{"formula": "FeCoP2", "sg": "P2_1/m, no. 11", "xc": "r²SCAN", "mean Fe Bader volume [Å3]": 9.1, "mean Co Bader volume [Å3]": 9.5, "mean P Bader volume [Å3]": 13.0}
{"formula": "C13H9ClN4OS", "sg": "P-1, no. 2", "xc": "r2SCAN+rVV10", "mean C Bader volume [Å3]": 9.3, "mean H Bader volume [Å3]": 6.1, "mean O Bader volume [Å3]": 14.5, "mean N Bader volume [Å3]": 15.2, "mean S Bader volume [Å3]": 25.4, "mean Cl Bader volume [Å3]": 28.3}
{"formula": "CaLaFe2O6", "sg": "P2_1/m, no. 11", "xc": "r2SCAN+U", "mean Ca Bader volume [Å3]": 11.8, "mean La Bader volume [Å3]": 16.8, "mean Fe Bader volume [Å3]": 7.0, "mean O Bader volume [Å3]": 12.1}
{"formula": "Ca5GeSi2", "sg": "I4/mcm", "xc": "r²SCAN", "mean Ca Bader volume [Å3]": 16.4, "mean Ge Bader volume [Å3]": 58.2, "mean Si Bader volume [Å3]": 38.3}
{"formula": "Rb2Ag2BaCl6", "sg": "C2/m, no. 12", "xc": "r2SCAN+rVV10", "mean Rb Bader volume [Å3]": 30.1, "mean Ag Bader volume [Å3]": 23.9, "mean Ba Bader volume [Å3]": 27.6, "mean Cl Bader volume [Å3]": 35.4}
{"formula": "C29H35NO6", "sg": "P1, no. 1", "xc": "r2SCAN+rVV10", "mean C Bader volume [Å3]": 9.4, "mean H Bader volume [Å3]": 6.7, "mean O Bader volume [Å3]": 15.3, "mean N Bader volume [Å3]": 10.8}
{"formula": "Y2MgRh2", "sg": "C2/c, no. 15", "xc": "r²SCAN", "mean Y Bader volume [Å3]": 16.9, "mean Mg Bader volume [Å3]": 7.9, "mean Rh Bader volume [Å3]": 31.8}
{"formula": "CeSc3Ru3", "sg": "R3m", "xc": "r²SCAN", "mean Ce Bader volume [Å3]": 20.0, "mean Sc Bader volume [Å3]": 11.8, "mean Ru Bader volume [Å3]": 25.9}
{"formula": "MnIrGe2", "sg": "C2/m, no. 12", "xc": "r²SCAN", "mean Mn Bader volume [Å3]": 10.9, "mean Ir Bader volume [Å3]": 19.4, "mean Ge Bader volume [Å3]": 16.0}
{"formula": "SrCa3Au4", "sg": "P4/mmm, no. 123", "xc": "r²SCAN", "mean Sr Bader volume [Å3]": 18.6, "mean Ca Bader volume [Å3]": 14.0, "mean Au Bader volume [Å3]": 33.9}
{"formula": "La6Rh2Ir", "sg": "P2_1/c, no. 14", "xc": "r²SCAN", "mean La Bader volume [Å3]": 30.2, "mean Rh Bader volume [Å3]": 33.4, "mean Ir Bader volume [Å3]": 32.1}
{"formula": "La2Mg4PdAg", "sg": "Amm2, no. 38", "xc": "r²SCAN", "mean La Bader volume [Å3]": 27.7, "mean Mg Bader volume [Å3]": 13.9, "mean Pd Bader volume [Å3]": 43.5, "mean Ag Bader volume [Å3]": 42.2}